Relaxed structures from a DFT study of these cases:
- HfCl4 adsorbed on a full inhibitor layer of butanethiol (bound by BuSH → C4H9S* + ½ H2; 6.5 per nm²) on bare NiAl(110)
- the reaction [C4H9S]* + HfCl4 → Cl* + [C4H9S]HfCl3 at a full inhibitor layer of butanethiol (bound by BuSH → C4H9S* + ½ H2; 6.5 per nm²) on bare NiAl(110)
- the reaction HfCl4 → HfCl3* + Cl* at a full inhibitor layer of butanethiol (bound by BuSH → C4H9S* + ½ H2; 6.5 per nm²) on bare NiAl(110)
- HfCl4 adsorbed on a full inhibitor layer of butanethiol (bound by BuSH → C4H9S* + ½ H2; 6.5 per nm²), less one molecule per cell, on bare NiAl(110)
- the reaction HfCl4 → HfCl3* + Cl* at a full inhibitor layer of butanethiol (bound by BuSH → C4H9S* + ½ H2; 6.5 per nm²), less one molecule per cell, on bare NiAl(110)
- the reaction [C4H9S]* + HfCl4 → Cl* + [C4H9S]HfCl3 at a full inhibitor layer of butanethiol (bound by BuSH → C4H9S* + ½ H2; 6.5 per nm²), less one molecule per cell, on bare NiAl(110)

They can include metastable forms and reference structures, such as a clean host or a free molecule. Learned potentials proposed many of the starting structures, and made any amorphous part.

A slab (Al32C24Cl4H54HfNi32S6), relaxed in r2SCAN+rVV10 with the first 32 atoms held:
153
Lattice="11.4299 0 0 -5.7149 8.0822 0 0 0 32.5" pbc="T T F"
Al 1.429 0 6
Al 4.286 0 6
Al 7.144 0 6
Al 10.001 0 6
Ni 0 2.021 6
Ni 2.857 2.021 6
Ni 5.715 2.021 6
Ni 8.572 2.021 6
Al -1.429 4.041 6
Al 1.429 4.041 6
Al 4.286 4.041 6
Al 7.144 4.041 6
Ni -2.857 6.062 6
Ni 0 6.062 6
Ni 2.857 6.062 6
Ni 5.715 6.062 6
Ni 0 0 8.021
Ni 2.857 0 8.021
Ni 5.715 0 8.021
Ni 8.572 0 8.021
Al -1.429 2.021 8.021
Al 1.429 2.021 8.021
Al 4.286 2.021 8.021
Al 7.144 2.021 8.021
Ni -2.857 4.041 8.021
Ni 0 4.041 8.021
Ni 2.858 4.041 8.021
Ni 5.715 4.041 8.021
Al -4.286 6.062 8.021
Al -1.429 6.062 8.021
Al 1.429 6.062 8.021
Al 4.286 6.062 8.021
Al 1.437 0.026 10.039
Al 7.148 0.018 9.972
Al 9.974 0.049 10.011
Al 1.452 4.02 10.032
Al -1.419 4.067 10.039
Al 4.29 4.059 9.972
Al 7.116 4.09 10.01
Al -1.406 8.062 10.031
Ni 0 2.042 10.097
Ni 2.914 2.008 10.113
Ni 5.706 2.02 10.081
Ni 8.535 2.065 10.059
Ni 0.058 6.049 10.113
Ni -2.858 6.083 10.096
Ni 2.849 6.061 10.082
Ni 5.676 6.105 10.057
Ni 11.373 0.042 11.967
Al 9.93 2.076 12.046
Ni 2.959 3.941 11.955
Ni 0.064 4.007 12.008
Ni 5.626 4.036 11.956
Ni 8.516 4.082 11.963
Al 7.072 6.119 12.044
Ni -2.797 8.049 12.004
Ni 0.101 7.982 11.954
Ni 2.769 8.076 11.956
Al 4.373 1.937 12.14
Al 1.444 1.997 12.105
Al 7.151 2.166 12.064
Al -1.412 6.039 12.102
Al 1.516 5.978 12.142
Al 4.294 6.206 12.064
S 7.173 0.463 13.712
S 4.317 4.505 13.716
S -0.04 1.211 13.878
S -2.889 5.253 13.868
S 3.325 0.964 14.007
S 0.476 5.002 14.013
H 2.043 3.345 14.84
H -1.78 3.367 14.827
H -4.657 7.404 14.844
H -0.827 7.388 14.834
H 5.671 2.972 14.956
H 2.81 7.024 14.97
C -2.573 4.019 15.203
C -5.455 8.053 15.215
H 7.946 3.423 15.302
C 4.914 3.691 15.272
C 1.234 3.919 15.295
H 5.063 7.455 15.299
C 2.047 7.743 15.277
C -1.641 7.957 15.286
H 0.438 3.217 15.546
H -2.438 7.253 15.527
H 4.049 3.136 15.633
H 1.181 7.187 15.635
H 9.163 1.137 15.988
H 6.319 5.165 15.977
C 8.275 0.605 16.343
H 5.404 1.213 16.31
H 1.538 1.262 16.327
C 5.442 4.623 16.343
H -1.28 5.316 16.288
H 2.571 5.266 16.298
C 4.509 0.626 16.528
C 0.647 0.656 16.511
C -2.169 4.714 16.488
C 1.681 4.676 16.53
H 7.521 1.366 16.565
H 4.688 5.376 16.595
H -0.144 1.348 16.815
H 3.733 1.343 16.816
H -2.956 5.412 16.792
H 0.906 5.392 16.824
H -1.14 3.017 17.28
H 6.533 3.043 17.294
H -4.041 7.037 17.295
H 2.713 3.014 17.428
H -0.188 7.043 17.437
H 3.629 7.132 17.365
C -1.889 3.738 17.62
C 5.786 3.791 17.581
C -4.795 7.752 17.638
C 2.867 7.881 17.608
C 1.966 3.761 17.717
C -0.943 7.786 17.714
H 8.64 3.156 17.829
H 5.735 7.166 17.838
H 4.901 3.223 17.88
H -1.85 7.218 17.939
H 1.975 7.311 17.883
H 1.063 3.196 17.965
H 7.189 5.151 18.543
H 9.963 1.15 18.605
H -0.482 4.966 18.722
H 3.367 5.074 18.73
C 9.042 0.606 18.812
H 2.301 0.917 18.753
H 6.143 1.014 18.768
C 6.301 4.568 18.782
C 1.398 0.329 18.925
C -1.403 4.408 18.898
C 2.455 4.514 18.947
C 5.226 0.454 18.957
H 8.29 1.338 19.118
H 5.547 5.259 19.167
H 0.641 1.004 19.334
H 4.469 1.172 19.282
H -2.142 5.111 19.288
H 1.709 5.233 19.295
H 6.571 3.873 19.583
H -1.205 3.672 19.681
H -4.091 7.666 19.692
H 3.511 8.031 19.663
H 2.67 3.832 19.773
H -0.301 7.856 19.792
Cl 4.771 6.557 21.754
Cl 4.818 2.764 21.857
Cl 8.058 4.725 22.147
Hf 5.806 4.696 22.646
Cl 5.562 4.757 24.932

A slab (Al32C24Cl4H54HfNi32S6), relaxed in r2SCAN+rVV10 with the first 32 atoms held:
153
Lattice="11.4299 0 0 -5.7149 8.0822 0 0 0 32.5" pbc="T T F"
Al 1.429 0 6
Al 4.286 0 6
Al 7.144 0 6
Al 10.001 0 6
Ni 0 2.021 6
Ni 2.857 2.021 6
Ni 5.715 2.021 6
Ni 8.572 2.021 6
Al -1.429 4.041 6
Al 1.429 4.041 6
Al 4.286 4.041 6
Al 7.144 4.041 6
Ni -2.857 6.062 6
Ni 0 6.062 6
Ni 2.857 6.062 6
Ni 5.715 6.062 6
Ni 0 0 8.021
Ni 2.857 0 8.021
Ni 5.715 0 8.021
Ni 8.572 0 8.021
Al -1.429 2.021 8.021
Al 1.429 2.021 8.021
Al 4.286 2.021 8.021
Al 7.144 2.021 8.021
Ni -2.857 4.041 8.021
Ni 0 4.041 8.021
Ni 2.858 4.041 8.021
Ni 5.715 4.041 8.021
Al -4.286 6.062 8.021
Al -1.429 6.062 8.021
Al 1.429 6.062 8.021
Al 4.286 6.062 8.021
Al 1.44 0.042 10.04
Al 4.305 0 10.019
Al 7.147 0.037 9.962
Al 9.97 0.074 10.021
Al 1.448 4.041 10.02
Al -1.416 4.083 10.039
Al 4.288 4.077 9.963
Al 7.111 4.115 10.02
Ni 2.916 2.026 10.103
Ni 5.72 2.047 10.088
Ni 0.004 2.063 10.091
Ni 8.517 2.089 10.062
Ni -2.855 6.105 10.089
Ni 0.06 6.067 10.102
Ni 2.863 6.088 10.088
Ni 5.658 6.129 10.063
Ni 8.449 0.03 11.945
Ni 2.936 3.955 11.917
Ni 5.59 4.072 11.946
Ni 0.078 7.996 11.914
Ni -0.048 0.077 11.964
Al 9.934 2.103 12.031
Ni 0.083 4.035 12.009
Ni -2.904 4.119 11.958
Al 7.075 6.144 12.03
Ni -2.775 8.077 12.007
Al 1.453 2.017 12.103
Al 4.386 1.968 12.13
Al 7.156 2.206 12.105
Al 1.528 6.009 12.131
Al -1.403 6.059 12.097
Al 4.298 6.246 12.107
S 7.112 0.551 13.739
S 4.252 4.594 13.747
S -0.007 1.248 13.875
S -2.864 5.301 13.864
S 3.325 1.046 14.004
S 0.465 5.089 14.006
H -1.67 3.47 14.825
H -4.525 7.508 14.854
H 9.115 0.75 15.023
H 5.645 3.123 15.035
H 2.077 3.593 15.048
H 6.262 4.792 15.022
H 2.786 7.162 15.032
H 8.021 3.338 15.129
H -0.775 7.64 15.053
C 8.227 0.131 15.166
C -2.555 4.021 15.151
C 5.374 4.174 15.169
H 5.165 7.373 15.152
C -5.412 8.058 15.174
C 4.009 0.03 15.377
C 1.149 4.068 15.375
H 0.409 3.281 15.528
H -2.444 7.323 15.529
C 7.564 0.39 16.5
C 0.477 0.641 16.524
H 1.382 1.253 16.51
H 7.223 1.431 16.538
C 4.718 4.434 16.509
C -2.373 4.678 16.502
H -1.47 5.294 16.484
H 2.199 5.534 16.543
C 4.166 0.866 16.637
H 5.053 1.497 16.551
H 3.828 3.81 16.605
C 1.315 4.9 16.635
H 4.383 5.476 16.551
H 0.96 7.846 16.593
H -0.352 1.339 16.688
H 3.318 1.552 16.728
H -3.203 5.371 16.68
H 0.466 5.584 16.738
H 9.413 0.724 17.528
H -1.43 3.025 17.497
H 6.576 4.757 17.522
H -4.323 7.068 17.545
H 8.255 3.01 17.579
H 5.994 3.112 17.623
C -2.305 3.668 17.637
H 5.364 7.08 17.621
H 3.122 7.158 17.623
C 8.513 0.122 17.662
C 5.675 4.159 17.664
C -5.187 7.727 17.674
H 2.254 3.361 17.834
C 4.242 0.024 17.91
C 1.406 4.053 17.903
H -0.627 7.412 17.854
H 0.517 3.42 17.978
H -2.365 7.477 17.977
C 0.583 0.321 19.036
C 7.912 0.415 19.028
C -2.26 4.329 19.005
C 5.091 4.456 19.038
H 1.458 0.968 19.12
H 7.636 1.469 19.119
H -1.395 4.992 19.093
H 2.43 5.519 19.136
H 4.818 5.511 19.13
H -0.301 0.946 19.196
C 4.356 0.879 19.164
H 5.269 1.476 19.156
H 3.514 1.572 19.239
H 4.194 3.864 19.227
H -3.153 4.938 19.171
C 1.532 4.9 19.16
H 1.299 7.903 19.205
H 0.679 5.577 19.257
H 8.619 0.188 19.83
H -2.202 3.593 19.809
H 5.81 4.231 19.828
H -5.086 7.675 19.848
H 4.364 0.269 20.07
H 1.572 4.286 20.062
Cl -3.001 6.281 21.933
Cl 0.678 7.015 22.097
Cl -0.514 3.441 22.318
Hf -0.994 5.63 22.867
Cl -1.135 5.819 25.155

A slab (Al32C24H54Ni32S6), relaxed in r2SCAN+rVV10 with the first 32 atoms held:
148
Lattice="11.4299 0 0 -5.7149 8.0822 0 0 0 27.5" pbc="T T F"
Al 1.429 0 6
Al 4.286 0 6
Al 7.144 0 6
Al 10.001 0 6
Ni 0 2.021 6
Ni 2.857 2.021 6
Ni 5.715 2.021 6
Ni 8.572 2.021 6
Al -1.429 4.041 6
Al 1.429 4.041 6
Al 4.286 4.041 6
Al 7.144 4.041 6
Ni -2.857 6.062 6
Ni 0 6.062 6
Ni 2.857 6.062 6
Ni 5.715 6.062 6
Ni 0 0 8.021
Ni 2.857 0 8.021
Ni 5.715 0 8.021
Ni 8.572 0 8.021
Al -1.429 2.021 8.021
Al 1.429 2.021 8.021
Al 4.286 2.021 8.021
Al 7.144 2.021 8.021
Ni -2.857 4.041 8.021
Ni 0 4.041 8.021
Ni 2.858 4.041 8.021
Ni 5.715 4.041 8.021
Al -4.286 6.062 8.021
Al -1.429 6.062 8.021
Al 1.429 6.062 8.021
Al 4.286 6.062 8.021
Al 1.437 0.032 10.04
Al 7.148 0.022 9.974
Al 9.974 0.052 10.012
Al 1.451 4.025 10.033
Al -1.421 4.073 10.04
Al 4.291 4.063 9.974
Al 7.117 4.093 10.012
Al -1.406 8.066 10.033
Ni -0.002 2.047 10.094
Ni 2.915 2.013 10.113
Ni 5.707 2.023 10.083
Ni 8.535 2.067 10.056
Ni -2.86 6.088 10.094
Ni 0.057 6.054 10.113
Ni 2.849 6.064 10.083
Ni 5.678 6.108 10.056
Ni 8.484 0.002 11.96
Ni 11.373 0.05 11.967
Al 9.93 2.085 12.045
Ni 2.959 3.948 11.957
Ni 0.061 4.017 12.008
Ni 5.627 4.043 11.96
Ni 8.515 4.091 11.967
Al 7.073 6.126 12.045
Ni 0.102 7.989 11.957
Ni -2.797 8.058 12.008
Al 4.373 1.944 12.143
Al 1.443 2.006 12.1
Al 7.153 2.173 12.064
Al -1.415 6.047 12.1
Al 1.516 5.985 12.143
Al 4.295 6.214 12.064
S 7.175 0.472 13.721
S 4.318 4.513 13.721
S -0.035 1.221 13.876
S -2.893 5.262 13.876
S 3.331 0.969 14.014
S 0.473 5.01 14.014
H -1.785 3.373 14.83
H 2.047 3.358 14.835
H -4.642 7.414 14.83
H -0.81 7.399 14.835
H 5.677 2.983 14.965
H 2.819 7.024 14.965
C -2.582 4.02 15.205
C -5.439 8.062 15.205
H 7.938 3.421 15.295
C 4.915 3.7 15.278
C 1.232 3.923 15.289
H 5.081 7.462 15.295
C 2.058 7.741 15.278
C -1.625 7.964 15.289
H 0.44 3.215 15.533
H -2.417 7.256 15.532
H 4.05 3.142 15.636
H 1.193 7.183 15.636
H 9.174 1.134 15.991
H 6.316 5.175 15.991
H 5.418 1.226 16.309
H 1.559 1.274 16.306
H -1.298 5.314 16.306
H 2.56 5.267 16.309
C 8.292 0.595 16.35
C 5.434 4.636 16.35
C 4.527 0.634 16.531
C 0.67 0.666 16.497
C -2.187 4.707 16.497
C 1.669 4.675 16.531
H 7.536 1.351 16.588
H 4.679 5.392 16.588
H 3.748 1.347 16.824
H -0.12 1.359 16.804
H -2.977 5.4 16.804
H 0.891 5.388 16.824
H -1.153 3.01 17.282
H 6.516 3.069 17.336
H -4.01 7.052 17.281
H 3.658 7.111 17.336
H 2.695 3.008 17.423
H -0.163 7.049 17.423
C -1.907 3.726 17.624
C 5.76 3.816 17.601
C -4.764 7.767 17.624
C 2.902 7.857 17.601
C 1.945 3.751 17.712
C -0.912 7.792 17.712
H 8.625 3.138 17.828
H 5.768 7.179 17.828
H 1.041 3.184 17.948
H 4.871 3.243 17.884
H -1.817 7.225 17.948
H 2.014 7.285 17.884
H 10.006 1.126 18.585
H 7.149 5.168 18.584
H 2.343 0.924 18.732
H 6.19 1.019 18.743
H -0.514 4.964 18.732
H 3.333 5.06 18.742
C 9.099 0.565 18.808
C 6.242 4.606 18.808
C 1.431 0.349 18.907
C -1.426 4.391 18.907
C 5.279 0.454 18.951
C 2.422 4.496 18.951
H 8.347 1.28 19.148
H 5.49 5.321 19.149
H 0.683 1.038 19.305
H 4.527 1.167 19.3
H -2.175 5.08 19.304
H 1.67 5.208 19.3
H 6.463 3.935 19.643
H 3.604 7.977 19.643
H -1.212 3.65 19.682
H -4.069 7.691 19.681
H 2.635 3.808 19.773
H -0.223 7.849 19.773

A slab (Al32C24H54Ni32S6), relaxed in r2SCAN+rVV10 with the first 32 atoms held:
148
Lattice="11.4299 0 0 -5.7149 8.0822 0 0 0 27.5" pbc="T T F"
Al 1.429 0 6
Al 4.286 0 6
Al 7.144 0 6
Al 10.001 0 6
Ni 0 2.021 6
Ni 2.857 2.021 6
Ni 5.715 2.021 6
Ni 8.572 2.021 6
Al -1.429 4.041 6
Al 1.429 4.041 6
Al 4.286 4.041 6
Al 7.144 4.041 6
Ni -2.857 6.062 6
Ni 0 6.062 6
Ni 2.857 6.062 6
Ni 5.715 6.062 6
Ni 0 0 8.021
Ni 2.857 0 8.021
Ni 5.715 0 8.021
Ni 8.572 0 8.021
Al -1.429 2.021 8.021
Al 1.429 2.021 8.021
Al 4.286 2.021 8.021
Al 7.144 2.021 8.021
Ni -2.857 4.041 8.021
Ni 0 4.041 8.021
Ni 2.858 4.041 8.021
Ni 5.715 4.041 8.021
Al -4.286 6.062 8.021
Al -1.429 6.062 8.021
Al 1.429 6.062 8.021
Al 4.286 6.062 8.021
Al 1.423 0.039 10.049
Al 4.286 0.028 10.001
Al 7.142 0.02 10.009
Al 10.004 0.031 10.014
Al -1.425 4.078 10.023
Al 1.402 4.057 10.003
Al 4.306 4.075 10.014
Al 7.146 4.09 9.993
Ni -2.857 6.115 10.036
Ni -0.041 2.044 10.123
Ni 2.862 2.048 10.07
Ni 8.577 2.023 10.062
Ni 5.752 2.052 10.062
Ni -0.01 6.094 10.097
Ni 2.861 6.08 10.076
Ni 5.725 6.11 10.096
Ni 2.802 3.995 11.897
Ni -2.877 4.088 11.897
Ni -0.035 8.053 11.931
Ni 2.859 8.061 11.943
Ni 2.911 0.014 11.981
Al 4.354 2.048 12.045
Ni -0.018 4.066 12
Ni 5.828 4.052 11.994
Ni 5.667 8.079 12.007
Al 1.414 2.032 12.109
Al 7.183 2.127 12.101
Al 1.456 6.039 12.088
Al -4.242 6.106 12.105
Al -1.486 6.06 12.146
Al 4.299 6.148 12.074
Al -1.481 2.121 12.174
S 4.262 4.384 13.525
S 7.052 0.421 13.651
S -0.427 1.002 13.945
S 2.97 1.24 13.863
S 0.119 5.29 13.945
H 3.477 7.861 14.993
H 1.139 3.424 15.061
H -1.999 7.369 15.057
H -3.762 7.578 15.116
C 2.914 0.007 15.238
H 5.058 7.123 15.245
C 6.816 1.172 15.346
H 5.93 1.805 15.265
H -0.608 3.474 15.288
C 0.302 4.075 15.329
H 6.446 4.124 15.321
C 4.513 8.065 15.266
C 4.304 4.234 15.353
H 7.687 1.81 15.52
H 4.017 3.197 15.545
H 3.507 4.885 15.72
C 5.661 4.581 15.932
H 5.822 5.658 15.857
H 0.034 7.608 16.208
H 1.772 7.458 16.301
C 6.665 0.093 16.4
C 3.03 0.713 16.571
C 10.388 0.69 16.597
H 4.015 1.188 16.649
H 2.296 1.526 16.604
H 9.723 1.562 16.628
H -0.024 1.087 16.667
C 0.481 4.718 16.693
H 1.438 5.249 16.741
H -0.301 5.464 16.864
H 6.206 3.128 17.412
C 5.793 4.136 17.395
H 1.12 2.852 17.545
H -2.186 7.044 17.73
H -3.894 7.423 17.719
H 3.433 7.414 17.721
C 6.651 0.656 17.818
H -0.576 3.202 17.782
H 3.765 3.434 17.829
C 0.419 3.656 17.791
H 5.149 7.067 17.825
C -2.898 7.878 17.771
C 4.419 7.883 17.808
H 5.799 1.331 17.927
H 6.526 4.769 17.905
H 7.546 1.268 17.971
C 4.502 4.149 18.206
H 4.04 5.139 18.21
H 1.679 6.968 18.843
H -0.078 7.103 18.809
C 0.848 7.674 18.899
C 2.966 0.548 19.086
C 10.233 0.575 19.114
H 2.245 1.369 19.146
H 9.525 1.408 19.143
H -0.192 0.982 19.242
H 3.963 0.985 19.181
H 4.71 3.891 19.244
C 0.725 4.171 19.188
H 1.724 4.612 19.24
H 0.004 4.926 19.503
H 6.578 0.042 19.893
H 0.685 3.358 19.917
H -2.926 7.974 19.938
H 4.327 8.011 19.97
S 6.816 5.878 20.433
H 3.912 5.755 20.589
H 5.616 3.972 21.263
H 1.518 5.672 21.525
C 5.687 5.027 21.558
C 4.292 5.643 21.611
H 3.195 3.832 21.98
H 4.371 6.656 22.021
C 3.3 4.827 22.43
C 1.936 5.499 22.52
H 6.126 5.031 22.562
H 2.012 6.469 23.018
H 1.222 4.893 23.079
H 3.699 4.665 23.438

A slab (Al32C24Cl4H54HfNi32S6), relaxed in r2SCAN+rVV10 with the first 32 atoms held:
153
Lattice="11.4299 0 0 -5.7149 8.0822 0 0 0 32.5" pbc="T T F"
Al 1.429 0 6
Al 4.286 0 6
Al 7.144 0 6
Al 10.001 0 6
Ni 0 2.021 6
Ni 2.857 2.021 6
Ni 5.715 2.021 6
Ni 8.572 2.021 6
Al -1.429 4.041 6
Al 1.429 4.041 6
Al 4.286 4.041 6
Al 7.144 4.041 6
Ni -2.857 6.062 6
Ni 0 6.062 6
Ni 2.857 6.062 6
Ni 5.715 6.062 6
Ni 0 0 8.021
Ni 2.857 0 8.021
Ni 5.715 0 8.021
Ni 8.572 0 8.021
Al -1.429 2.021 8.021
Al 1.429 2.021 8.021
Al 4.286 2.021 8.021
Al 7.144 2.021 8.021
Ni -2.857 4.041 8.021
Ni 0 4.041 8.021
Ni 2.858 4.041 8.021
Ni 5.715 4.041 8.021
Al -4.286 6.062 8.021
Al -1.429 6.062 8.021
Al 1.429 6.062 8.021
Al 4.286 6.062 8.021
Al 4.3 0.03 10.012
Al 7.149 0.031 9.969
Al 10.015 0.055 9.999
Ni 5.761 2.064 10.038
Al 1.419 4.063 10.016
Al 4.298 4.074 9.974
Al 7.151 4.109 10.014
Ni 2.892 6.09 10.025
Al 1.403 0.062 10.053
Ni -0.052 2.075 10.142
Ni 2.851 2.05 10.072
Ni 8.568 2.06 10.104
Al -1.451 4.104 10.052
Ni -2.893 6.128 10.136
Ni -0.001 6.095 10.078
Ni 5.712 6.117 10.138
Ni 5.808 0.001 11.931
Ni 2.906 4.024 11.907
Ni 5.704 4.016 11.911
Ni 2.85 8.079 11.866
Ni 11.341 0.033 12.032
Ni 2.892 0.062 11.962
Al 4.346 2.003 12.007
Ni 0.005 4.102 11.994
Ni 8.51 4.101 11.993
Al 1.491 6.05 12.017
Al 1.405 2.092 12.12
Al 7.142 2.115 12.113
Al -1.438 6.158 12.108
Al 4.264 6.167 12.106
Al -1.493 2.14 12.167
Al -4.299 6.183 12.176
S 4.206 4.48 13.665
S 6.967 0.543 13.801
S 2.84 1.294 13.865
S -0.056 5.359 13.887
S -0.497 1.036 13.977
Cl 7.797 4.994 14.113
H -4.213 7.735 14.927
H -1.347 3.755 15.095
H -2.507 7.342 15.07
H 3.443 7.851 15.055
H 5.128 0.028 15.214
C 2.48 0.066 15.177
H 5.454 1.776 15.249
C 10.177 0.043 15.333
C 5.906 0.785 15.311
C -0.431 4.298 15.335
H 2.901 3.503 15.389
H 0.383 3.572 15.411
C 3.463 4.441 15.369
H 2.762 5.279 15.409
H 5.068 7.218 15.4
H 5.377 3.867 16.157
H -1.364 5.886 16.426
H 9.585 1.742 16.49
C 4.523 4.484 16.457
H 1.525 7.7 16.496
C 6.707 0.572 16.58
C 2.51 0.681 16.557
C 10.246 0.876 16.602
H 1.83 1.54 16.601
C -0.572 5.147 16.583
H 4.909 5.502 16.556
H -0.175 1.289 16.702
H 7.47 1.352 16.677
H 0.352 5.713 16.749
H 3.509 1.072 16.756
H -2.975 6.841 17.499
H -4.618 7.418 17.451
H 1.911 4.522 17.61
C -3.587 7.741 17.624
H 3.803 2.916 17.744
H -1.885 3.853 17.676
H -0.678 7.876 17.676
C 5.82 0.545 17.822
C 3.998 3.989 17.806
C -0.892 4.297 17.807
H 3.17 7.804 17.799
C 9.892 0.13 17.883
H 5.312 1.509 17.922
H -0.191 3.457 17.854
H 4.842 7.352 18.018
C 2.739 4.68 18.302
H 2.891 5.755 18.413
H 4.802 4.112 18.54
C 2.288 0.199 19.037
H 9.343 1.918 18.978
C 6.561 0.242 19.115
C 9.978 1.038 19.102
C -0.834 5.072 19.115
H -1.552 5.897 19.128
H 1.375 7.37 19.059
H 1.77 1.154 19.156
H 3.341 0.375 19.27
H 7.297 1.015 19.343
H -0.43 1.391 19.258
H 2.436 4.28 19.273
H 0.161 5.496 19.267
Cl 7.393 3.912 19.739
H -3.825 7.591 19.785
H 5.864 0.181 19.954
H 9.667 0.52 20.009
H -1.058 4.425 19.966
Cl 4.077 2.476 21.205
H 1.991 5.794 21.191
S 4.913 6.206 21.237
Hf 5.798 4.026 21.411
H 2.306 7.449 21.677
H -0.495 6.256 21.764
C 2.26 6.419 22.048
H -0.129 7.86 22.397
C 3.631 6.014 22.561
C -0.168 6.799 22.653
H 3.608 4.98 22.926
C 1.191 6.303 23.131
H 3.955 6.642 23.392
H -0.93 6.672 23.424
Cl 6.766 3.783 23.506
H 1.115 5.258 23.45
H 1.502 6.874 24.013

A slab (Al32C20ClH45Ni32S5), relaxed in r2SCAN+rVV10 with the first 32 atoms held:
135
Lattice="11.4299 0 0 -5.7149 8.0822 0 0 0 32.5" pbc="T T F"
Al 1.429 0 6
Al 4.286 0 6
Al 7.144 0 6
Al 10.001 0 6
Ni 0 2.021 6
Ni 2.857 2.021 6
Ni 5.715 2.021 6
Ni 8.572 2.021 6
Al -1.429 4.041 6
Al 1.429 4.041 6
Al 4.286 4.041 6
Al 7.144 4.041 6
Ni -2.857 6.062 6
Ni 0 6.062 6
Ni 2.857 6.062 6
Ni 5.715 6.062 6
Ni 0 0 8.021
Ni 2.857 0 8.021
Ni 5.715 0 8.021
Ni 8.572 0 8.021
Al -1.429 2.021 8.021
Al 1.429 2.021 8.021
Al 4.286 2.021 8.021
Al 7.144 2.021 8.021
Ni -2.857 4.041 8.021
Ni 0 4.041 8.021
Ni 2.858 4.041 8.021
Ni 5.715 4.041 8.021
Al -4.286 6.062 8.021
Al -1.429 6.062 8.021
Al 1.429 6.062 8.021
Al 4.286 6.062 8.021
Al 4.297 0.018 10.009
Al 7.15 0.02 9.968
Al 10.013 0.043 9.996
Ni 5.758 2.05 10.031
Al 1.417 4.051 10.017
Al 4.296 4.064 9.979
Al 7.151 4.096 10.015
Ni 2.889 6.076 10.024
Al 1.405 0.05 10.054
Ni 2.849 2.038 10.072
Ni 8.57 2.046 10.094
Ni -0.048 2.063 10.138
Al -1.45 4.092 10.056
Ni -2.893 6.115 10.135
Ni -0.003 6.084 10.071
Ni 5.714 6.105 10.133
Ni 2.896 4.014 11.912
Ni 5.707 3.998 11.914
Ni 0.09 8.064 11.923
Ni 2.853 8.055 11.868
Ni 2.899 0.042 11.966
Ni 11.335 0.019 12.029
Al 4.35 1.99 12.001
Ni 0.005 4.09 12.008
Ni 8.511 4.091 11.997
Al 1.484 6.032 12.013
Al 1.406 2.077 12.121
Al 7.145 2.104 12.103
Al -1.438 6.139 12.111
Al 4.267 6.147 12.101
Al -1.494 2.124 12.159
Al -4.3 6.171 12.176
S 4.208 4.457 13.66
S 6.993 0.506 13.764
S 2.846 1.263 13.858
S -0.08 5.345 13.915
S -0.491 1.025 13.974
Cl 7.777 5.014 14.132
H -4.217 7.791 15.048
H 3.445 7.84 15.045
H -1.394 3.72 15.08
H 5.148 0.016 15.18
C 2.487 0.122 15.249
H 5.53 1.754 15.237
H -2.512 7.382 15.187
C 10.188 0.009 15.312
C 5.951 0.747 15.284
C -0.486 4.265 15.345
H 5.063 7.172 15.344
H 0.33 3.541 15.428
H 2.925 3.473 15.396
C 3.49 4.409 15.374
H 2.79 5.248 15.428
H 5.398 3.805 16.148
C 4.566 4.453 16.445
H -1.447 5.831 16.447
C 6.748 0.497 16.547
H 9.639 1.671 16.547
H 4.985 5.461 16.496
H 1.518 7.599 16.465
C 10.292 0.795 16.609
C 2.563 0.851 16.572
H 7.548 1.239 16.635
H 1.875 1.706 16.564
C -0.655 5.09 16.606
H -0.123 1.192 16.705
H 3.565 1.268 16.685
H 0.264 5.653 16.803
H 1.934 4.364 17.613
H -1.983 3.77 17.655
H -2.842 7.133 17.704
H -4.5 7.675 17.674
H -0.652 7.874 17.668
C 5.864 0.528 17.789
H 5.38 1.506 17.85
H 3.926 2.938 17.832
C 4.064 4.021 17.828
C -1 4.225 17.815
H 3.211 7.711 17.78
C -3.468 8.03 17.758
H -0.289 3.393 17.878
H 4.867 7.173 17.894
C 4.238 8.069 17.854
C 2.755 4.659 18.27
H 2.812 5.748 18.257
H 4.849 4.231 18.563
C 6.599 0.263 19.095
C 2.458 0.648 19.094
C 10.127 0.787 19.137
H 1.905 1.59 19.133
H 9.516 1.692 19.12
C -0.989 4.998 19.126
H -1.702 5.827 19.109
H 1.381 7.373 19.083
H 3.513 0.885 19.248
H 7.358 1.023 19.283
H -0.265 1.098 19.267
H 2.492 4.349 19.284
H 0 5.419 19.319
H 2.128 0.03 19.932
H 5.907 0.265 19.94
H 9.838 0.204 20.015
H -1.248 4.354 19.97
